First-principles data

rMS-RPBEl predicts that the (101) surface of CaFe2Si2 (space group I4/mmm) (10.8 Å film) has a vacuum work function of 4.32 eV. PBEsol predicts that the (100) surface of Rb2PdP2 (space group Cmcm) (9.7 Å film) has a vacuum work function of 2.43 eV. r2SCAN gives the (11-20) surface plane of Cr2ZnC (space group R-3m, no. 166) (5.6 Å slab) a vacuum work function of 4.15 eV. LDA predicts that a sheet of YInSe3 (space group R3m) (3 layers) (remark: doubtful) has a vacuum work function of 3.96 eV.